{"compound": "Mo(110) (clean surface)", "system": "surface Mo atom (bonded to 10 Mo, and to O of the adsorbate; 0.1 Å above the adsorbate-free surface's top heavy atom; one of 2 alike) beside reacted AlMe2(OiPr) (split into C4H10AlO (on Mo) and CH3 (on Mo)), coverage 0.89 per nm²", "method": "r2SCAN on r2SCAN+rVV10 geometries", "remark": "other products may be lower", "Bader charge of Mo (ground state) [e]": 0.11, "Bader charge of Mo (with the core hole, counting its charge) [e]": -0.33, "range of the initial-state Mo 3d5/2 shifts over the like atoms (highest less lowest) [eV]": 0.09}